Calculated properties

a-Al2O3 with a surface OH coverage of 7.2 per nm², reaction O-H* + InCp → O-In* + CpH (InCp = (cyclopentadienyl)indium) at a full inhibitor layer of (dimethylamino)trimethylsilane (bound by SiMe3(NMe2) + H* → SiC3H9* + C2H7N; 2.7 per nm²), less one molecule per cell,, in-plane cell area 1.11 nm², pressure of the gas 10 Pa
functional: transition-state theory on r2SCAN+rVV10
remark: not checked against measurements; one patch of a glass that a learned potential made; the slab has a lower form; with estimated vibrations
log10 of the net rate per site in s⁻¹ at 150 °C, ignoring competing reactions: 1.1
log10 of the net rate per site in s⁻¹ at 250 °C, ignoring competing reactions: 0.9
log10 of the net rate per site in s⁻¹ at 350 °C, ignoring competing reactions: 0.8

aminated (001) surface of monoclinic HfO2 with bridging NH2 and OH densities of 3.8 and 3.8 nm⁻², respectively, reaction [C6H5N]H* + HfCl4 → [C6H5N]HfCl3* + HCl at a full inhibitor layer of aniline (bound by aniline + NH2* → C6H6N* + NH3; 3.8 per nm²), less one molecule per cell,, in-plane cell area 1.06 nm², pressure of the gas 10 Pa
functional: transition-state theory on r2SCAN+rVV10
remark: not checked against measurements; from a constrained structure, not a true saddle; the slab has a lower form; the true top may be higher; with estimated vibrations
log10 of the net rate per site in s⁻¹ at 150 °C, ignoring competing reactions: -3.3
log10 of the net rate per site in s⁻¹ at 250 °C, ignoring competing reactions: -0.2
log10 of the net rate per site in s⁻¹ at 350 °C, ignoring competing reactions: 2.0

H-covered Ru(0001) (1 ML, fcc sites), reaction MoOCl4 → MoCl4* + O*, in-plane cell area 1.01 nm², pressure of the gas 10 Pa
functional: transition-state theory on rev-vdW-DF2//r2SCAN+rVV10
remark: this method missed its lab check on sticking probabilities; another reaction may be faster; crowded by its periodic images; the adsorbed molecule is an ion; the product can fall back, so it assumes a further step that takes 1 s; with estimated vibrations
log10 of the net rate per site in s⁻¹ at 150 °C, ignoring competing reactions: -17.1
log10 of the net rate per site in s⁻¹ at 250 °C, ignoring competing reactions: -16.1
log10 of the net rate per site in s⁻¹ at 350 °C, ignoring competing reactions: -15.4
log10 of the net rate per site in s⁻¹ at 450 °C, ignoring competing reactions: -14.9

amorphous Si3N4, surface groups: 4.3 NH2/nm² + 4.3 NH/nm², reaction [C9H21NO3Si]H* + Ru(EtCp)2 → [C9H21NO3Si]Ru(EtCp)* + EtCpH (Ru(EtCp)2 = bis(ethylcyclopentadienyl)ruthenium) at a full inhibitor layer of (3-aminopropyl)triethoxysilane (bound by APTES → SiC9H22NO3* + H*; 1.7 per nm²), less one molecule per cell,, in-plane cell area 1.16 nm², pressure of the gas 10 Pa
functional: transition-state theory on r2SCAN+rVV10
remark: not checked against measurements; its edge-sharing tetrahedra may be unusually reactive; one patch of a glass that a learned potential made; the slab has a lower form; with estimated vibrations
log10 of the net rate per site in s⁻¹ at 150 °C, ignoring competing reactions: -26.3
log10 of the net rate per site in s⁻¹ at 250 °C, ignoring competing reactions: -21.6
log10 of the net rate per site in s⁻¹ at 350 °C, ignoring competing reactions: -18.3

methylated amorphous SiO2 (a model of SiOCH), with 2.8 Si-CH3 and 1.4 OH per nm², reaction Ru(PhEt)(Et-chd) → Ru(PhEt)* + Et-chd (Ru(PhEt)(Et-chd) = (1-ethyl-1,4-cyclohexadiene)(ethylbenzene)ruthenium) at a full inhibitor layer of (dimethylamino)trimethylsilane (bound by SiMe3(NMe2) + H* → SiC3H9* + C2H7N; 0.7 per nm²), 1.45 nm² cell, gas at 10 Pa
functional: transition-state theory on HSE06-D3(BJ)//r2SCAN+rVV10
remark: not checked against measurements; crowded by its periodic images; no saddle was found; one patch of a glass that a learned potential made; the products lie above the transition state; the slab may have a lower form; with estimated vibrations
log10 of the net rate per site in s⁻¹ at 150 °C, ignoring competing reactions: -33.0
log10 of the net rate per site in s⁻¹ at 250 °C, ignoring competing reactions: -25.9
log10 of the net rate per site in s⁻¹ at 350 °C, ignoring competing reactions: -21.0

clean (110) surface of molybdenum, reaction C4H9S* + H2 → BuSH + H* at a full inhibitor layer of butanethiol (bound by BuSH → C4H9S* + ½ H2; 5.9 per nm²), in-plane cell area 1.54 nm², pressure of the gas 10 Pa
functional: transition-state theory on rev-vdW-DF2//r2SCAN+rVV10
remark: r2SCAN+rVV10 missed its lab check on layers' densities and losses; a higher saddle may lie on the way; an upper limit; the loss may only thin the layer
log10 of the net rate per site in s⁻¹ at 150 °C, ignoring competing reactions: -12.5
log10 of the net rate per site in s⁻¹ at 250 °C, ignoring competing reactions: -8.5
log10 of the net rate per site in s⁻¹ at 350 °C, ignoring competing reactions: -5.8
log10 of the net rate per site in s⁻¹ at 450 °C, ignoring competing reactions: -3.9

bare Cu(111), reaction [C9H16N2]* + Ru(tmm)(CO)3 → [C9H16N2]Ru(tmm)(CO)2* + CO (Ru(tmm)(CO)3 = tricarbonyl(trimethylenemethane)ruthenium) at a full inhibitor layer of 1,3-diisopropylimidazol-2-ylidene (bound by IiPr → IiPr*; 1.3 per nm²), 1.48 nm² cell, gas at 10 Pa
functional: transition-state theory on rev-vdW-DF2//r2SCAN+rVV10
remark: not checked against measurements; from a constrained structure, not a true saddle; the final products' energy is unknown; with estimated vibrations
log10 of the net rate per site in s⁻¹ at 150 °C, ignoring competing reactions: -43.5
log10 of the net rate per site in s⁻¹ at 250 °C, ignoring competing reactions: -35.4
log10 of the net rate per site in s⁻¹ at 350 °C, ignoring competing reactions: -29.9

Cu2O(100) terminated by 5.6 bridging OH per nm² (native Cu oxide model) with the chemisorbed product of WCl5 at O-H*, namely O-WCl4*, after HCl is eliminated, reaction WCl4* + H2 → WHCl3* + HCl, in-plane cell area 1.43 nm², pressure of the gas 10 Pa
functional: transition-state theory on rev-vdW-DF2//r2SCAN+rVV10
remark: not checked against measurements
log10 of the net rate per site in s⁻¹ at 150 °C, ignoring competing reactions: -11.9
log10 of the net rate per site in s⁻¹ at 250 °C, ignoring competing reactions: -8.9
log10 of the net rate per site in s⁻¹ at 350 °C, ignoring competing reactions: -6.8
log10 of the net rate per site in s⁻¹ at 450 °C, ignoring competing reactions: -5.3

clean (100) surface of TiN, reaction Ru(acac)2(CO)2 → C12H13O6Ru* + H* (by C-H scission, with the H going to the surface's N; Ru(acac)2(CO)2 = bis(acetylacetonato)dicarbonylruthenium) at a full inhibitor layer of butanethiol (bound by BuSH → C4H9S* + ½ H2; 5.6 per nm²), less one molecule per cell,, in-plane cell area 1.78 nm², pressure of the gas 10 Pa
functional: transition-state theory on rev-vdW-DF2//r2SCAN+rVV10
remark: not checked against measurements; from a constrained structure, not a true saddle; its electronic state is in doubt; the final products' energy is unknown; the reference layer relaxed to a lower form; with estimated vibrations
log10 of the net rate per site in s⁻¹ at 150 °C, ignoring competing reactions: -57.1
log10 of the net rate per site in s⁻¹ at 250 °C, ignoring competing reactions: -47.2
log10 of the net rate per site in s⁻¹ at 350 °C, ignoring competing reactions: -40.4

model ruthenium native oxide, disordered RuO2 on Ru(0001), OH density 3.8 per nm², reaction Ru(tmm)(CO)3 → Ru(tmm)(CO)2* + CO (Ru(tmm)(CO)3 = tricarbonyl(trimethylenemethane)ruthenium) at a full inhibitor layer of pyridine (bound by pyridine → pyridine*; 1.9 per nm²), less one molecule per cell,, in-plane cell area 1.57 nm², pressure of the gas 10 Pa
functional: transition-state theory on rev-vdW-DF2//r2SCAN+rVV10
remark: not checked against measurements; from a constrained structure, not a true saddle; its electronic state is in doubt; one patch of a glass that a learned potential made; the products lie above the transition state; with estimated vibrations
log10 of the net rate per site in s⁻¹ at 150 °C, ignoring competing reactions: -5.1
log10 of the net rate per site in s⁻¹ at 250 °C, ignoring competing reactions: -4.0
log10 of the net rate per site in s⁻¹ at 350 °C, ignoring competing reactions: -3.4

clean (110) surface of tungsten, reaction MoF6 → MoF6* (between the inhibitors) at a full inhibitor layer of ethanol (bound by EtOH → C2H5O* + ½ H2; 6.7 per nm²), in-plane cell area 1.48 nm², pressure of the gas 10 Pa
functional: transition-state theory on r2SCAN+rVV10
remark: not checked against measurements; from a constrained structure, not a true saddle; the adsorbed precursor is ionized, so this holds only at about one per cell; the product can fall back, so it assumes a further step that takes 1 s; the top may be a constrained point on the way into the layer; with estimated vibrations
log10 of the net rate per site in s⁻¹ at 250 °C, ignoring competing reactions: 3.7
log10 of the net rate per site in s⁻¹ at 400 °C, ignoring competing reactions: 2.6
log10 of the net rate per site in s⁻¹ at 550 °C, ignoring competing reactions: 1.4

clean (111) surface of platinum, reaction Ru(dmpd)2 → Ru(dmpd)* + dmpd* (Ru(dmpd)2 = bis(2,4-dimethylpentadienyl)ruthenium), in-plane cell area 1.07 nm², pressure of the gas 10 Pa
functional: transition-state theory on optB88-vdW//r2SCAN+rVV10
remark: r2SCAN+rVV10 missed its lab check on sticking probabilities; a higher saddle may lie on the way; an unconfirmed saddle; crowded by its periodic images; its electronic state is in doubt; the adsorbed molecule has a nearly broken bond; with estimated vibrations
log10 of the net rate per site in s⁻¹ at 150 °C, ignoring competing reactions: -2.8
log10 of the net rate per site in s⁻¹ at 250 °C, ignoring competing reactions: 0.3
log10 of the net rate per site in s⁻¹ at 350 °C, ignoring competing reactions: 2.5
log10 of the net rate per site in s⁻¹ at 450 °C, ignoring competing reactions: 3.7

Cl/Si(100)-(2×1) at one Cl per dimer atom, reaction Cl* + Hf(MeCp)2Me(OMe) → Me* + Hf(MeCp)2Cl(OMe) (Hf(MeCp)2Me(OMe) = methoxo(methyl)bis(methylcyclopentadienyl)hafnium), in-plane cell area 1.18 nm², pressure of the gas 10 Pa
functional: transition-state theory on r2SCAN+rVV10
remark: this method missed its lab check on sticking probabilities; a lower path may exist; the saddle covers only part of the step
log10 of the net rate per site in s⁻¹ at 150 °C, ignoring competing reactions: -4.8
log10 of the net rate per site in s⁻¹ at 250 °C, ignoring competing reactions: -4.4
log10 of the net rate per site in s⁻¹ at 350 °C, ignoring competing reactions: -4.2
log10 of the net rate per site in s⁻¹ at 450 °C, ignoring competing reactions: -4.0

a-InGaZnO4 with a surface OH coverage of 6.9 per nm², reaction O-H* + RuCp2 → O-Ru(C5H5)* + CpH (RuCp2 = bis(cyclopentadienyl)ruthenium), in-plane cell area 1.16 nm², pressure of the gas 10 Pa
functional: transition-state theory on optB88-vdW//r2SCAN+rVV10
remark: r2SCAN+rVV10 missed its lab check on sticking probabilities; one patch of a glass that a learned potential made; the product can fall back, so it assumes a further step that takes 1 s; the slab has a lower form; with estimated vibrations
log10 of the net rate per site in s⁻¹ at 150 °C, ignoring competing reactions: -12.9
log10 of the net rate per site in s⁻¹ at 250 °C, ignoring competing reactions: -9.7
log10 of the net rate per site in s⁻¹ at 350 °C, ignoring competing reactions: -7.4
log10 of the net rate per site in s⁻¹ at 450 °C, ignoring competing reactions: -6.1

H-covered Si0.5Ge0.5(100)-(2×1) in which both atoms of every dimer carry one H each, reaction Ge-H* + GeCl4 → Ge-Cl* + GeHCl3, in-plane cell area 1.22 nm², pressure of the gas 10 Pa
functional: transition-state theory on optB88-vdW//r2SCAN+rVV10
remark: r2SCAN+rVV10 missed its lab check on sticking probabilities; a lower path may exist; one random arrangement of the alloy
log10 of the net rate per site in s⁻¹ at 150 °C, ignoring competing reactions: -6.1
log10 of the net rate per site in s⁻¹ at 250 °C, ignoring competing reactions: -4.8
log10 of the net rate per site in s⁻¹ at 350 °C, ignoring competing reactions: -3.9
log10 of the net rate per site in s⁻¹ at 450 °C, ignoring competing reactions: -3.3

model native oxide of Mo: a-MoO3, 4.1 OH nm⁻², reaction O-H* + Ru(tmm)(CO)3 → O-Ru(CO)3(tmm·H)* (Ru(tmm)(CO)3 = tricarbonyl(trimethylenemethane)ruthenium) at a full inhibitor layer of butylphosphonic acid (bound by BuPO3H2 + OH* → PC4H10O3* + H2O; 3.4 per nm²), less one molecule per cell,, in-plane cell area 1.46 nm², pressure of the gas 10 Pa
functional: transition-state theory on rev-vdW-DF2//r2SCAN+rVV10
remark: not checked against measurements; a structure isn't fully relaxed; from a constrained structure, not a true saddle; one patch of a glass that a learned potential made; the product can fall back, so it assumes a further step that takes 1 s; the reference layer relaxed to a lower form; with estimated vibrations
log10 of the net rate per site in s⁻¹ at 150 °C, ignoring competing reactions: -28.1
log10 of the net rate per site in s⁻¹ at 250 °C, ignoring competing reactions: -25.3
log10 of the net rate per site in s⁻¹ at 350 °C, ignoring competing reactions: -23.3

hydroxylated rutile SnO2(110), with 4.7 terminal OH and 4.7 bridging OH per nm², reaction O-H* + Ru(EtCp)2 → O-Ru(EtCp)* + EtCpH (Ru(EtCp)2 = bis(ethylcyclopentadienyl)ruthenium), in-plane cell area 1.29 nm², pressure of the gas 10 Pa
functional: transition-state theory on r2SCAN+rVV10
remark: this method missed its lab check on sticking probabilities; an electron probably moves on adsorption; sensitive to the slab's thickness
log10 of the net rate per site in s⁻¹ at 150 °C, ignoring competing reactions: -15.0
log10 of the net rate per site in s⁻¹ at 250 °C, ignoring competing reactions: -12.2
log10 of the net rate per site in s⁻¹ at 350 °C, ignoring competing reactions: -10.2
log10 of the net rate per site in s⁻¹ at 450 °C, ignoring competing reactions: -8.7

amorphous TiO2 surface of 4.1 OH/nm² carrying the O-MoOCl3* product of the MoOCl4 step O-H* + MoOCl4 → O-MoOCl3* + HCl, reaction MoOCl3* + H2 → MoHCl3(OH)*, in-plane cell area 1.46 nm², pressure of the gas 10 Pa
functional: transition-state theory on ωB97M-V//r2SCAN+rVV10
remark: not checked against measurements; one patch of a glass that a learned potential made; the product can fall back, so it assumes a further step that takes 1 s; with estimated vibrations
log10 of the net rate per site in s⁻¹ at 150 °C, ignoring competing reactions: -18.9
log10 of the net rate per site in s⁻¹ at 250 °C, ignoring competing reactions: -16.1
log10 of the net rate per site in s⁻¹ at 350 °C, ignoring competing reactions: -15.1
log10 of the net rate per site in s⁻¹ at 450 °C, ignoring competing reactions: -14.4

hydroxylated hexagonal La2O3(0001) slab with a surface OH concentration of 10.0 nm⁻², reaction [C6H6N]* + MoCl5 → Cl* + [C6H6N]MoCl4 at a full inhibitor layer of aniline (bound by aniline + OH* → C6H6N* + H2O; 3.3 per nm²), less one molecule per cell,, in-plane cell area 1.20 nm², pressure of the gas 10 Pa
functional: transition-state theory on HSE06-D3(BJ)//r2SCAN+rVV10
remark: not checked against measurements; in the adsorbed product the ligand only bridges to the surface; its electronic state is in doubt; the adsorbed precursor is ionized, so this holds only at about one per cell; the slab has a lower form; the surface has many forms, and lower ones may exist; with estimated vibrations
log10 of the net rate per site in s⁻¹ at 250 °C, ignoring competing reactions: 4.1
log10 of the net rate per site in s⁻¹ at 400 °C, ignoring competing reactions: 4.1
log10 of the net rate per site in s⁻¹ at 550 °C, ignoring competing reactions: 4.0

wurtzite CoO(0001) with 5.7 bridging OH per nm² (a model of native cobalt oxide), reaction C4H9O3P* + H* + H2O → BuPO3H2 + OH* at a full inhibitor layer of butylphosphonic acid (bound by BuPO3H2 → PC4H10O3* + H*; 2.8 per nm²), in-plane cell area 1.40 nm², pressure of the gas 10 Pa
functional: transition-state theory on r2SCAN+rVV10
remark: this method missed its lab check on layers' densities and losses; a higher saddle may lie on the way; an unconfirmed saddle; includes a rearrangement of the surface; other bonds change too; the loss may only thin the layer; with estimated vibrations
log10 of the net rate per site in s⁻¹ at 150 °C, ignoring competing reactions: -14.5
log10 of the net rate per site in s⁻¹ at 250 °C, ignoring competing reactions: -10.0
log10 of the net rate per site in s⁻¹ at 350 °C, ignoring competing reactions: -6.9
log10 of the net rate per site in s⁻¹ at 450 °C, ignoring competing reactions: -4.7

hydroxylated w-ZnO(0001) with 5.6 bridging OH nm⁻², reaction O-H* + HfCl4 → O-HfCl3* + HCl at a full inhibitor layer of butanethiol (bound by BuSH + OH* → C4H9S* + H2O; 5.5 per nm²), less one molecule per cell,, in-plane cell area 1.44 nm², pressure of the gas 10 Pa
functional: transition-state theory on optB88-vdW//r2SCAN+rVV10
remark: not checked against measurements; from a constrained structure, not a true saddle; other bonds change too; the polar slab has an unscreened field; the top may be a constrained point on the way into the layer; with estimated vibrations
log10 of the net rate per site in s⁻¹ at 150 °C, ignoring competing reactions: -0.3
log10 of the net rate per site in s⁻¹ at 250 °C, ignoring competing reactions: -0.4
log10 of the net rate per site in s⁻¹ at 350 °C, ignoring competing reactions: -0.5

a-WO3 (4.1 OH nm⁻²), modelling the native oxide of tungsten, bearing the surface product of O-H* + MoCl5 → O-MoCl4* + HCl, reaction MoCl4* + H2 → MoHCl3* + HCl, in-plane cell area 1.46 nm², pressure of the gas 10 Pa
functional: transition-state theory on HSE06-D3(BJ)//r2SCAN+rVV10
remark: not checked against measurements; one patch of a glass that a learned potential made; the precursor's own reaction is doubtful
log10 of the net rate per site in s⁻¹ at 150 °C, ignoring competing reactions: -8.4
log10 of the net rate per site in s⁻¹ at 250 °C, ignoring competing reactions: -6.2
log10 of the net rate per site in s⁻¹ at 350 °C, ignoring competing reactions: -4.7
log10 of the net rate per site in s⁻¹ at 450 °C, ignoring competing reactions: -3.6